Ag at the Σ13 (431)[-111] symmetric tilt grain boundary in fcc Cu, substituting for Cu 1.3 Å from the boundary plane, one solute atom per 0.98 nm² | DFT-r2SCAN (remark: this method missed its lab check) | E$_{seg}$ vs. substitutional solute in bulk Cu (E$_{seg}$ < 0: segregation favored): -0.27 eV